First-principles data

At the r²SCAN level, the (11-20) face of SnSi$_8$C (space group R3m) (7.5 Å film) shows an average DOS within approximately ±0.2 eV of the Fermi level of 0.228 states/eV per atom.
According to HSEsol, the (100) face of SnCs$_2$Cl$_4$Br$_2$ (space group I4/mmm) (11.3 Å film) has a calculated lowest direct bandgap of 3.558 eV.
At the HSE level, a neutral magnesium vacancy (V$_{Mg}$) in Pt$_3$Mg (space group I4/mmm) (32-atom cell, Mg-rich) (remark: doubtful: it includes the strain energy of another functional's geometry) shows a formation energy of 3.6 eV.
At the HSE level, the (100) face of AlRu$_2$P (space group Cmcm) (7.7 Å film) (remark: doubtful: it includes the strain energy of another functional's geometry) shows a surface energy σ of 2.2 J m-2.
According to BLYP, a neutral tungsten vacancy (V$_{W}$) (site 1 of 3) in ordered Ta$_{0.5}$Nb$_{0.5}$W$_3$ (space group P4/mmm) (32-atom cell, from the pure elements) (remark: doubtful: it includes the strain energy of another functional's geometry) has a formation energy of 4.1 eV.
At the r2SCAN+D3(BJ) level, a neutral hydrogen interstitial defect (H$_{i}$) in ordered HfS$_{1.5}$Se$_{0.5}$ (space group P2$_1$/m) (24-atom cell, from the pure elements) shows a formation energy of 1.0 eV.
At the r²SCAN level, the (110) face of FeTa (space group Pm-3m) (8.6 Å film) (remark: doubtful) shows a work function of 4.5 eV.
At the GFN1-xTB (tight binding) level, W$_2$MoTaSe$_8$ (space group Pmm2) shows a calculated band gap of 0.0 eV.
According to r²SCAN, a substitutional yttrium impurity at the calcium site (Y$_{Ca}$) (16-fold site) in Ga$_7$Au$_2$Ca$_3$ (space group C2/m) (1 in 9) has a substitution energy E$_{sub}$ of -0.5 eV.
At the HISS level, Ag$_4$TeO$_4$S (space group P2$_1$3) shows a calculated max. energy gap near E$_F$ of 2.040 eV and a calculated occupied-unoccupied gap of 2.040 eV.
According to TPSS, ordered MgHf$_{0.25}$Zr$_{0.25}$Ti$_{0.5}$O$_3$ (space group R3) has an electron effective mass m* of 4.60 mₑ.
According to rev-vdW-DF2, ordered In$_{0.25}$Ga$_{0.75}$Te$_{0.75}$Se$_{0.25}$ (space group Cm) has a cell parameter a of 7.079 Å, a unit-cell parameter b of 4.097 Å, a cell length c of 16.90 Å, a ρ of 5.323 g/cc, an average nearest-neighbor distance ⟨d$_{NN}$⟩ of 2.615 Å and an avg. distance from In to its 4 NNs of 2.670 Å.
At the HSE level, Zn substituting for Al (site 3 of 3) in Sc2InAl3N6 (space group Pmm2) (1 in 12) shows a calculated max. energy gap near E$_F$ of 1.546 eV, a calculated occupied-unoccupied gap of 0.420 eV, a total spin magnetic moment of the cell of 1 μ_B and a highest spin moment of any atom of 0.194 μ_B.
At the LDA+SOC level, a slab model of the (100) surface of ScTe$_4$ (about 13 Å thick) (remark: doubtful: the gap is so narrow that the bands may be crossed or inverted) shows a calculated lowest direct bandgap of 0.219 eV.
At the AM05 level, Al$_4$CuAgNi (space group Pm) shows an average DOS within approximately ±0.4 eV of the Fermi level of 0.357 states/eV per atom.
At the DFT-LDA level, neutral antisite aluminum on the magnesium sublattice (Al$_{Mg}$) in a sheet of Al$_2$Mg$_2$S$_2$Se$_3$ (36-atom cell, from the pure elements) (remark: doubtful: it includes the strain energy of another functional's geometry) shows a formation energy of 1.7 eV.